Computed values

formula & symmetry & functional & G_VRH [GPa] & VRH Young's modulus [GPa] & polycrystalline Poisson's ratio ν (Hill average) & longitudinal sound speed in the polycrystalline material [km s⁻¹] & transverse acoustic velocity v_T in polycrystalline form [km s⁻¹] & θ_D from the mean sound velocity [K] \\
\hline
CoPt2Ni & Cm & EAM (force field) & 57.86 & 159.7 & 0.380 & 4.254 & 1.870 & 269.1 \\